DFT results

Calculations on a (001)-oriented film of Co2Mo (~8 Å slab cut parallel to {0001} of the hexagonal parent structure, with Al occupying the outermost Co sites) with HSE (remark: doubtful) yield a work function Φ of 4.55 eV.
Calculations on InIr(010) surface [C2/m] (8.9 Å thick film) with r²SCAN+SOC yield a work function Φ of 4.69 eV.
Calculations on HfPV2(110) surface [Cmcm] (12.6 Å thick film) with HSE yield a work function Φ of 3.74 eV.
With GGA-PBEsol, we obtain for C11b PdTi2(101) surface (14.7 Å thick film) a work function Φ of 3.35 eV.
With r²SCAN+rVV10, we obtain for a two-dimensional crystal of Si2Te [Cmcm] (3 layers thick) a work function Φ of 4.14 eV.
With DFT-LDA, we obtain for AuBa4Rh2Zn(11-20) surface [P-6m2] (4.5 Å thick film) a work function Φ of 1.76 eV.
Calculations on C3Mo2Ta2(001) surface [C2/m] (15.6 Å thick film) with r²SCAN yield a work function Φ of 3.89 eV.
With HSE12s, we obtain for a (110)-oriented film of IrRh4 (~8 Å thick ({210} of the parent cubic lattice)) a work function Φ of 4.64 eV.
Calculations on CaPt2Y(110) surface [Fm-3m] (4.9 Å thick film) with GGA-PBEsol yield a work function Φ of 2.83 eV.
With HSE, we obtain for Ge3Pd2Sc2(010) surface [Cmcm] (8.8 Å thick film) a work function Φ of 4.55 eV.
With r²SCAN+D3(BJ), we obtain for a two-dimensional crystal of MoReS3Se [P2/m] (4 layers thick) a work function Φ of 4.37 eV.
Calculations on the (010) surface of Ba2PtAuAl4 [Amm2] (8.5 Å film) with GGA-PBEsol yield a work function Φ of 3.74 eV.
Calculations on Cu3Ga8Pd2(010) surface [Cmmm] (12.3 Å thick film) with r²SCAN+SOC yield a work function Φ of 4.44 eV.
Calculations on a (001)-oriented film of Pd8PtSn2 (thickness: approx. 12 Å, indexing: ordered cell, substitution: Cu for outermost Pd) with AM05 yield a work function Φ of 4.12 eV.
With AM05, we obtain for the (11-20) surface of La2CuZnSi2 [P-6m2] (6.2 Å film) a work function Φ of 3.14 eV.
With N12, we obtain for C2NbTa(11-20) surface [R3m] (7.7 Å thick film) a work function Φ of 3.64 eV.
With r²SCAN, we obtain for a (100)-oriented film of LaPdSb2 (about 9 Å thick, with bismuth in place of the outermost antimony) a work function Φ of 3.71 eV.
Calculations on Mg2Rh3Si(010) surface [Cmmm] (12.7 Å thick film) with r²SCAN yield a work function Φ of 4.43 eV.
Calculations on the (010) surface of Y2Cr2C3 [C2/m] (6.7 Å film) with GGA-PBEsol yield a work function Φ of 3.63 eV.
With r²SCAN, we obtain for MgSb2Zr(10-10) surface [P-3m1] (14.1 Å thick film) a work function Φ of 4.84 eV.
With DFT-LDA, we obtain for CMg2Y6(001) surface [C2/m] (22.7 Å thick film) a work function Φ of 3.74 eV.
Calculations on the (110) surface of RuIr3 [P4/mmm] (3.8 Å film) with r²SCAN+SOC yield a work function Φ of 5.48 eV.
Calculations on RhSn4(101) surface [P4/nbm] (8.5 Å thick film) with r²SCAN+SOC yield a work function Φ of 4.44 eV.
With GGA-PBEsol, we obtain for SnV7(100) surface [I4/mmm] (10.6 Å thick film) a work function Φ of 4.62 eV.
Calculations on CoPtW2(100) surface [I4/mmm] (9.4 Å thick film) with HSE yield a work function Φ of 4.54 eV.
With v2-sregTM, we obtain for MnPrSi(100) surface [P4/nmm] (3.9 Å thick film) a work function Φ of 2.99 eV.
Calculations on the (11-20) surface of RuNi2Cu [P-6m2] (7.7 Å film) with DFT-LDA yield a work function Φ of 4.94 eV.
With HSE, we obtain for CoNi4Pd(11-20) surface [P3m1] (5.1 Å thick film) (remark: doubtful: the run may have ended in a false, metastable or unconverged electronic or spin state) a work function Φ of 4.26 eV.
With r²SCAN+rVV10, we obtain for BiNY2(100) surface [P4/nmm] (6.8 Å thick film) a work function Φ of 3.34 eV.
With GGA-PBEsol, we obtain for Pt6SiY2(110) surface [C2/m] (9.5 Å thick film) a work function Φ of 3.92 eV.
Calculations on Cu3Ge(100) surface [I4/mmm] (11.0 Å thick film) with r²SCAN+SOC yield a work function Φ of 4.67 eV. In the lab, Cu3Ge (ε1 (orthorhombic), Pmmn) shows a work function of 4.47 eV (film, epitaxial on c-plane sapphire, twinned, average over surface, KPFM).
Calculations on the (100) surface of Ti3MoIr2 [Cmmm] (8.7 Å film) with r²SCAN yield a work function Φ of 4.66 eV.